{"formula": "indium monophosphide", "case": "hydrogen–boron defect pair (Hᵢ–B_In), charge -1, C3v symmetry, local vibrational mode: the 2nd highest of 7 found about its light atoms, a bend or wag of H across its bond to B, 2-fold degenerate", "xc": "r²SCAN", "remark": "the defect has a further local mode, which wasn't calculated", "isotope shift of the harmonic wavenumber (D in place of the defect's H) [cm-1]": -281.9, "harmonic H/D wavenumber ratio (D in place of the defect's H)": 1.394}
{"formula": "magnesium monoxide", "case": "titanium–boron defect pair (Ti_Mg–B_Mg), charge +3, Cs symmetry, local vibrational mode: the 4th highest of 4", "xc": "r²SCAN", "remark": "its lab check passed, but had no case like this", "isotope shift of the harmonic wavenumber (¹⁰B in place of ¹¹B at the defect's B) [cm-1]": 21.9}
{"formula": "cubic BAs", "sg": "F-43m", "case": "C on As's site next to C on As's site, charge 0, Cs symmetry, local vibrational mode: the 5th highest of 12 found about its light atoms, mainly a stretch of B-C, in a phonon gap", "xc": "r²SCAN", "remark": "its lab check passed, but had no case like this; the structure may be metastable in r2SCAN; a nearby empty level may soften the modes too much; further local modes may be missing", "isotope shift of the harmonic wavenumber (¹³C in place of ¹²C at both of the defect's C) [cm-1]": -2.8, "isotope shift of the harmonic wavenumber (¹⁰B in place of ¹¹B at a B 1.81 Å from the defect's C) [cm-1]": 18.4}
{"formula": "zinc monoxide", "case": "sodium–gallium defect pair (Na_Zn–Ga_Zn), charge 0, C1 symmetry, local vibrational mode: the highest of 3 found about its light atoms, mostly of atoms other than the defect's Na", "xc": "r²SCAN", "remark": "its lab check passed, but had no case like this; the defect has a further local mode, which wasn't calculated", "isotope shift of the harmonic wavenumber (¹⁸O in place of ¹⁶O at an O 2.21 Å from the defect's Na) [cm-1]": -28.6}